Calculated properties

[HSE06] Cs4CrSeS3 (No. 8): average distance from Se to the nearest atom = 2.365 angstrom, average distance from S to the nearest atom = 2.194 angstrom
[HSE06] Rb2CaZn2Se2S2 (No. 8): average distance from Se to the nearest atom = 2.466 angstrom, average distance from S to the nearest atom = 2.361 angstrom
[r2SCAN] Cu2GaBSeS3 (No. 9): average distance from Se to the nearest atom = 2.105 angstrom, average distance from S to the nearest atom = 1.968 angstrom